Calculations on polar orthorhombic (Pca21) ZrO2 with uncompensated vacancies on 3.12% of the O sites (clamped to the polar phase's (001) plane at 0% biaxial strain, in its own lowest orientation, Zr32O62 cell) with DFT (PBEsol) (remark: not checked against measurements) yield a pseudocubic lattice parameter, shortest axis of 5.051 Å, a b_pc (a_pc ≤ b_pc ≤ c_pc) of 5.052 Å and a long-axis lattice parameter of the pseudocubic cell of 5.254 Å.
With r2SCAN+rVV10, we obtain for Zn-substituted polar orthorhombic Hf₀.₅Zr₀.₅O₂ with Zn on 3.12% of cation sites and 1.56% of the O sites vacant to compensate it (film constrained in plane to the (111) net of the polar phase, biaxially strained by +2%, own lowest-energy orientation, alloy modeled by one Zr₁₆Hf₁₅ZnO₆₃ SQS) (remark: not checked against measurements) a pseudocubic lattice parameter, shortest axis of 5.082 Å, a b_pc (a_pc ≤ b_pc ≤ c_pc) of 5.104 Å and a long-axis lattice parameter of the pseudocubic cell of 5.297 Å.
Calculations on Y-Nb co-doped Pbcn HfO₂ (6.25 cat.% Y, 6.25 cat.% Nb) (film constrained in plane to the (001) net of the polar phase, biaxially strained by -2%, own lowest-energy orientation, alloy modeled by one Hf₂₈Y₂Nb₂O₆₄ SQS) with r2SCAN+rVV10 (remark: not checked against measurements) yield a pseudocubic lattice parameter, shortest axis of 4.930 Å, a b_pc (a_pc ≤ b_pc ≤ c_pc) of 5.135 Å and a long-axis lattice parameter of the pseudocubic cell of 5.730 Å.
With DFT (r2SCAN), we obtain for Al-W co-doped Pbcn HfO₂ (6.25 cat.% Al, 3.12 cat.% W) (σ = 0, single SQS configuration, Hf₂₉Al₂WO₆₄) (remark: not checked against measurements) a pseudocubic lattice parameter, shortest axis of 4.871 Å, a b_pc (a_pc ≤ b_pc ≤ c_pc) of 5.183 Å and a long-axis lattice parameter of the pseudocubic cell of 5.701 Å.